Calculated properties

Calculations on the Ge–Ba pair (neutral atoms, isolated) (different orbitals for different spins, lowest state found) with scalar-relativistic r2SCAN yield a ⟨S²⟩ value at R = 0.7 Å of 6.02, a ⟨S²⟩ value at R = 0.8 Å of 0.00, a ⟨S²⟩ value at R = 0.9 Å of 0.00, a ⟨S²⟩ value at R = 1 Å of 0.00, a ⟨S²⟩ value at R = 1.1 Å of 0.00 and a ⟨S²⟩ value at R = 1.2 Å of 0.00.
With scalar-relativistic r2SCAN, we obtain for an isolated pair of neutral Be and Re atoms (lowest electronic state found, spin-unrestricted) a ⟨S²⟩ value at R = 0.45 Å of 0.75, a ⟨S²⟩ value at R = 0.5 Å of 0.75, a ⟨S²⟩ value at R = 0.6 Å of 0.75, a ⟨S²⟩ value at R = 0.7 Å of 0.75, a ⟨S²⟩ value at R = 0.8 Å of 0.76 and a ⟨S²⟩ value at R = 0.9 Å of 0.76.
With scalar-relativistic r2SCAN, we obtain for the K–Ru pair (neutral atoms, isolated) (different orbitals for different spins, lowest state found) a ⟨S²⟩ value at R = 0.6 Å of 0.75, a ⟨S²⟩ value at R = 0.7 Å of 0.75, a ⟨S²⟩ value at R = 0.8 Å of 0.75, a ⟨S²⟩ value at R = 0.9 Å of 0.76, a ⟨S²⟩ value at R = 1 Å of 0.75 and a ⟨S²⟩ value at R = 1.1 Å of 0.75.
Calculations on the He–Ag pair (neutral atoms, isolated) (different orbitals for different spins, lowest state found) with scalar-relativistic r2SCAN yield a ⟨S²⟩ value at R = 0.07 Å of 0.76, a ⟨S²⟩ value at R = 0.1 Å of 0.76, a ⟨S²⟩ value at R = 0.125 Å of 0.76, a ⟨S²⟩ value at R = 0.15 Å of 0.76, a ⟨S²⟩ value at R = 0.2 Å of 0.76 and a ⟨S²⟩ value at R = 0.25 Å of 0.76.